Computed values

tetragonal SrTiO3 (space group I4/mcm), Au on Ti's site, charge -2, spin 1/2, about C1 symmetry, nucleus: Ti with 6 O at 1.81 to 2.03 Å, 3.92 Å from the atom with the most spin | PBEsol on HSE06 geometries (remark: not checked against measurements; this charge is never the stable one; some of the distortion may be the host's own) | ⁴⁷Ti QCC: -18.4 MHz
m-zirconium dioxide, (Ti_Zr–La_Zr) defect complex, charge 0, spin 1/2, about C1 symmetry, nucleus: Ti with 6 O at 1.85 to 2.14 Å, part of the defect, 2.89 Å from the atom with the most spin | DFT-HSE06 (remark: not checked against measurements; a lower, rearranged state exists) | ⁴⁷Ti QCC: -16.9 MHz | η_EFG: 0.63
rutile (titanium dioxide), Ni_Ti defect, charge -2, spin 1, about D2h symmetry, nucleus: Ti with 6 O at 1.87 to 2.00 Å, 3.54 Å from the atom with the most spin, mean of 4 alike | DD-PBE0 on HSE06 geometries (remark: not checked against measurements) | ⁴⁷Ti QCC: -23.1 MHz
ferroelectric orthorhombic hafnia, (Hᵢ–Ti_Hf) defect complex, charge +2, spin 1/2, about C1 symmetry, nucleus: Ti with 7 O at 1.89 to 2.43 Å and 1 H at 2.33 Å, part of the defect, 2.07 Å from the atom with the most spin | DFT-HSE06 (remark: not checked against measurements; the electron may be partly the host's own) | ⁴⁷Ti QCC: 39.4 MHz | η_EFG: 0.28